{"formula": "CoRuPd4Al6", "sg": "I4/mmm, no. 139", "xc": "r²SCAN", "atomic volume [Å3/atom]": 13.6}
{"formula": "FrRb2TaO4", "sg": "I-42m, no. 121", "xc": "GGA-PBEsol", "atomic volume [Å3/atom]": 23.4}